First-principles data

1. BeCd4Se2Te3 (Cm): PBEsol heat of formation -0.4 eV per atom
2. Mn₂NbTi (P4/mmm): r²SCAN+rVV10 heat of formation -0.1 eV per atom
3. LaTeF (P4/nmm): PET-MAD-S 1.6 (machine-learned potential) heat of formation -3.1 eV per atom
4. HfZr2Pt3Zn3 (Amm2): BLYP (remark: doubtful: it includes the strain energy of another functional's geometry) heat of formation -0.8 eV per atom
5. Mn₃Al₂Nb (P4/mmm): rMS-RPBEl (remark: doubtful) heat of formation -0.2 eV per atom
6. Pt₂NbGe₃ (Pm): PET-OMat-S (machine-learned potential) heat of formation -0.3 eV per atom
7. Hf2OSe (R3m): TM heat of formation -1.7 eV per atom
8. K₆OTe₂ (Fm3̄m): HSE06 heat of formation -1.1 eV per atom
9. Zn₂Au₂Cs₂Te₃Se (Cm): r²SCAN+D4 heat of formation -0.7 eV per atom
10. Ni₂CoScB₂ (Cccm): MS-B86bl heat of formation -0.5 eV per atom
11. BiTeS₂ (C2): rVV10 heat of formation -0.2 eV per atom
12. AuAg₅Mg₃Ca₃ (Cm): PET-OMat-S (machine-learned potential) heat of formation -0.4 eV per atom
13. HgPb₂CdS₃Se (Pm): r2SCAN heat of formation -0.5 eV per atom
14. NaAg2YCl6 (R-3): PBEsol heat of formation -1.5 eV per atom
15. AlCu₅ (Cmmm): MACE-MPA-0 (machine-learned potential) heat of formation -0.1 eV per atom
16. ScLaS₃ (Cmcm): MACE-MPA-0 (machine-learned potential) heat of formation -2.1 eV per atom
17. CdBa₂B₂O₆ (C2/m): HSE06 heat of formation -2.5 eV per atom
18. InAgSc (Amm2): HSE06 heat of formation -0.4 eV per atom
19. CdZn3S3Te (Cm): HSE06 heat of formation -0.8 eV per atom
20. BiLi₂Rb₄Sb (Amm2): SevenNet-0+D3(BJ) (machine-learned potential) heat of formation -0.4 eV per atom
21. ordered Ta₀.₄Nb₀.₆ (Fmmm): rev-vdW-DF2 heat of formation 0.0 eV per atom
22. InPdZr (Cmcm): r2SCAN heat of formation -0.6 eV per atom
23. In₂AgNi₃Au₂ (C222): HSE06 heat of formation 0.0 eV per atom
24. Al₃Co₂Si (Pn3̄m): r2SCAN heat of formation -0.3 eV per atom